* Pd8Pt2Te (C2/m): DFT (r2SCAN) R(450 nm) 64 %, R(550 nm) 69 %, R(633 nm) 70 %, R(650 nm) 70 %